Formula & Symmetry & Case & Theory & Remark & Result \\
\hline
TlScTe3 & No. 36 & same cell size and shape as ScInTe3 & r2SCAN+D3(BJ) & - & mean nearest-neighbour (NN) spacing 2.861 Å; avg. NN distance at the Tl site (4 neighbors) 2.869 Å \\
Co4Mn2SiGe & No. 123 & - & DFT-PBEsol & - & electronic density of states near the Fermi level (within about 0.2 eV) 0.309 states/eV per atom; spin polarisation in the vicinity of the Fermi level 98.35 %; G_VRH 109.9 GPa; modulus of elasticity (Hill average) 285.3 GPa; elastic modulus C11 410.1 GPa; elastic modulus C12 106.6 GPa \\
In2PbC & P63/mmc & on the lattice of In2SnC & DFT-PBEsol & - & electronic density of states near the Fermi level (within about 0.2 eV) 0.267 states/eV per atom \\
Cu3Na2RbP2 & No. 166 & - & PBEsol+D3 & - & enthalpy of formation -0.3 eV atom⁻¹ \\
Ni3Pd2Al & C2/m & - & DFT-r2SCAN & - & enthalpy of formation -0.2 eV atom⁻¹ \\
ZnHgSeTe & No. 31 & +1% [100] uniaxial strain, lateral dimensions fixed & DFT-r2SCAN & - & strain energy E_s 0.591 meV per atom; applied uniaxial stress (σ > 0 for tension) 0.723 GPa \\
ScPS2 & No. 15 & - & DFT-HSE06 & doubtful: it includes the strain energy of another functional's geometry & enthalpy of formation -0.9 eV atom⁻¹ \\
PtPdTe4 & No. 29 & - & DFT-r2SCAN & - & density 9.149 g/cm³; mean nearest-neighbour (NN) spacing 2.737 Å; a-axis lattice constant 6.673 Å; unit-cell parameter b 13.29 Å; lattice constant c 6.648 Å; avg. NN distance at the Te site (4 neighbors) 2.819 Å \\
Ta2Ba3NaO9 & No. 164 & +3.6% shear deformation between [1-100] and [11-20] & DFT-HSE06 & - & calculated E_g 0.0 eV \\
Co2Ag2In3Sb3 & No. 156 & - & r2SCAN+SOC & - & mean atomic volume 21 Å^3/atom \\
YNiSb & F-43m & +1.6% biaxial strain in the (001) plane & DFT-r2SCAN & - & calculated lowest direct band-gap energy E_dir 1.189 eV \\
Re5S2Se4Te4 & No. 156 & - & DFT-HSE06 & - & electronic density of states near the Fermi level (within about 0.4 eV) 0.531 states/eV per atom \\